When orthorhombic LaYBi2O4Se2 (space group No. 38) is calculated with GGA-PBEsol, the effective mass of electrons is 0.23 mₑ.
When rhombohedral InAl4As4P (space group No. 160) is calculated with HSE06, the calculated minimum direct band gap is 1.909 eV.